Simulation summary

## CaLa2Cu2Zn2Si4 (space group Immm)
r2SCAN results
unscreened plasma energy of free electrons: 2.74 eV
least unscreened plasma energy over polarisations: 1.47 eV
lowest plasmon: 13.94 eV
sunlight absorbed by an opaque piece: 49 %
daylight through a 10 nm film: 22 %
width of hyperbolic range: 0.00 eV

## magnesium nickel rhodium antimonide (Mg2NiRhSb2) (space group #72)
r2SCAN results
unscreened plasma energy of free electrons: 3.52 eV
least unscreened plasma energy over polarisations: 3.05 eV
lowest plasmon: 16.08 eV
sunlight absorbed by an opaque piece: 53 %
daylight through a 10 nm film: 48 %
width of hyperbolic range: 0.00 eV

## barium gallium germanide (Ba3Ga3Ge2) (space group #63)
r2SCAN results
unscreened plasma energy of free electrons: 2.12 eV
least unscreened plasma energy over polarisations: 1.07 eV
lowest plasmon: 10.98 eV
sunlight absorbed by an opaque piece: 53 %
daylight through a 10 nm film: 29 %
width of hyperbolic range: 0.26 eV

## strontium palladium copper arsenide (SrPdCuAs2) (space group #129)
r2SCAN results
unscreened plasma energy of free electrons: 3.92 eV
least unscreened plasma energy over polarisations: 2.58 eV
lowest plasmon: 13.88 eV
plasmonic quality −ε1/ε2 at 633 nm: 0.60
sunlight absorbed by an opaque piece: 45 %
daylight through a 10 nm film: 64 %

## IrSn intermetallic (space group #191)
r2SCAN results
unscreened plasma energy of free electrons: 5.64 eV
least unscreened plasma energy over polarisations: 2.59 eV
lowest plasmon: 13.79 eV
sunlight absorbed by an opaque piece: 45 %
daylight through a 10 nm film: 26 %
width of hyperbolic range: 1.28 eV

## La3Zn intermetallic (space group #71)
r2SCAN results
unscreened plasma energy of free electrons: 3.65 eV
least unscreened plasma energy over polarisations: 3.59 eV
lowest plasmon: 10.93 eV
plasmonic quality −ε1/ε2 at 633 nm: 0.51
sunlight absorbed by an opaque piece: 33 %
daylight through a 10 nm film: 20 %

## nickel silver silicide (Ni2AgSi4) (space group #166)
r2SCAN results
unscreened plasma energy of free electrons: 5.60 eV
least unscreened plasma energy over polarisations: 3.29 eV
lowest plasmon: 18.27 eV
sunlight absorbed by an opaque piece: 45 %
daylight through a 10 nm film: 26 %
width of hyperbolic range: 0.00 eV

## CaAgZn11 intermetallic (space group #12)
r2SCAN results
unscreened plasma energy of free electrons: 6.22 eV
least unscreened plasma energy over polarisations: 5.56 eV
lowest plasmon: 11.53 eV
plasmonic quality −ε1/ε2 at 633 nm: 0.67
sunlight absorbed by an opaque piece: 23 %
daylight through a 10 nm film: 16 %

## AgGa5Bi intermetallic (space group #123)
r2SCAN results
unscreened plasma energy of free electrons: 8.07 eV
least unscreened plasma energy over polarisations: 7.85 eV
lowest plasmon: 13.78 eV
plasmonic quality −ε1/ε2 at 633 nm: 1.5
sunlight absorbed by an opaque piece: 16 %
daylight through a 10 nm film: 13 %

## chromium germanium carbide (space group #166)
r2SCAN results
unscreened plasma energy of free electrons: 3.26 eV
least unscreened plasma energy over polarisations: 1.14 eV
lowest plasmon: 15.42 eV
sunlight absorbed by an opaque piece: 44 %
daylight through a 10 nm film: 20 %
width of hyperbolic range: 0.03 eV

## Ba2RhAg intermetallic (space group #160)
r2SCAN+rVV10 results
unscreened plasma energy of free electrons: 1.78 eV
least unscreened plasma energy over polarisations: 1.52 eV
lowest plasmon: 8.09 eV
sunlight absorbed by an opaque piece: 52 %
daylight through a 10 nm film: 35 %
width of hyperbolic range: 0.00 eV

## iridium zirconium germanide (Ir2ZrGe) (space group #63)
r2SCAN results
unscreened plasma energy of free electrons: 3.21 eV
least unscreened plasma energy over polarisations: 2.49 eV
lowest plasmon: 22.17 eV
sunlight absorbed by an opaque piece: 46 %
daylight through a 10 nm film: 20 %
width of hyperbolic range: 0.00 eV